Q: What does RPBE on r2SCAN geometries give for Pt diffusion via vacancies in cubic CoSi2 in Fm-3m (Pt on an Si site next to an Si vacancy, the lowest-energy complex having Pt shifted to Co's site, μ limits set by elemental references or spontaneous vacancies, other phases excluded) (remark: the same calculation in r2SCAN missed its lab check; a structure wasn't relaxed in its final electronic state; an upper bound; diffusion in real samples may be far faster)?
A: The activation energy of diffusion with equilibrium vacancies (Co-rich) is 2.36 eV and the activation energy of diffusion with equilibrium vacancies (Si-rich) is 2.98 eV.

Q: What does optB86b-vdW on r2SCAN geometries give for K diffusion via vacancies in cubic W in Im-3m (substitutional on the W site, paired with V_W) (remark: the same calculation in r2SCAN missed its lab check on differences between solutes)?
A: The activation energy of diffusion with equilibrium vacancies is 4.48 eV and the activation energy of diffusion at a fixed vacancy concentration is 1.20 eV.